formula & symmetry & case & theory & electron affinity [eV] \\
\hline
ZrOTe & P4/nmm & nanosheet, 2 layers & HSE06+D3 & 4.24 \\
Ba$_{3}$GeO(0 0 1) surface & Pnma & 3.7 Å film & HISS & 1.98 \\